HSE06 on r²SCAN+rVV10 geometries gives an isolated slab with 2 metal-atom layers built from bulk P42/nmc ZrO2 in the (110) orientation ((a, b, c) = (3.6, 3.6, 5.2) Å for indexing, 2:1 F-for-O exchange on both faces, 2 O replaced per face per 26 Å² cell) (remark: not checked against measurements; the film left that phase as it relaxed, and what it became depends on the search; the k-mesh can miss a band edge) an ionisation energy I (mean of top and bottom faces) of 8.70 eV, a mean of the top- and bottom-surface EAs of 2.88 eV and a computed electronic band gap (counting any surface states) of 5.8 eV.
r²SCAN+rVV10 predicts that an unsupported (001) nanosheet comprising 2 cationic layers of orthorhombic Pca21-Hf0.5Zr0.5O2 (P ∥ c, alt. Hf/Zr planes, F⁻ ads. on (+) face, O swapped for F on (−) face, 1 each per 26 Å²) (remark: not checked against measurements; it may have no barrier to the lower form; only metastable; the k-mesh can miss a band edge) has an IP of the P+ surface of 7.64 eV, an ionization potential of the negatively polarized surface of 7.61 eV, an EA (positive polar face) of 3.44 eV, an E_ea (negatively polarised face) of 3.41 eV and a computed electronic band gap (counting any surface states) of 4.2 eV.
one-shot HSE06 on r²SCAN+rVV10 orbitals and geometries predicts that a free-standing (-111) slab of monoclinic (P21/c) HfO2 with 8 cation layers (pristine surface) (remark: this method missed its lab check; the k-mesh can miss a band edge) has an IE from the bulk valence band edge (two-face mean) of 8.03 eV.